Computed values

DFT (r2SCAN) run on tetragonal SrNiAgGe [No. 129] finished: ħω_p = 4.56 eV, r.m.s. Fermi speed = 5.05 ×10⁵ m/s, resistivity–mean free path product (ρλ) = 13.0 ×10⁻¹⁶ Ω m², minimum plasma frequency = 3.24 eV, maximum plasma energy ħω_p = 5.09 eV, figure of merit ρλ along the optimal transport axis = 10.7 ×10⁻¹⁶ Ω m²
r2SCAN+rVV10 run on Cs3Tl3SrBr8 [R-3m] finished: effective mass of electrons in the (001) plane = 0.48 m₀, effective electron mass in the c direction = 0.85 m₀